crystal; symmetry; functional; CBM effective mass [mₑ]
BaMgCdAs2; P3m1; r2SCAN+rVV10; 0.13
C9H6S2; P-1; r2SCAN+rVV10; 3.60
LiBaLuO3; Cmcm; DFT-r2SCAN; 0.56
BaAgAuGeSe4; C2; r2SCAN+rVV10; 0.53
IrTe2Cl; R3m; r2SCAN+rVV10; 1.10
YTeI; Pmmn; r2SCAN+rVV10; 0.77
MnCr2TaO8; Cmmm; r2SCAN+U; 2.70
C13H17ClN4O; P-1; r2SCAN+rVV10; 12.00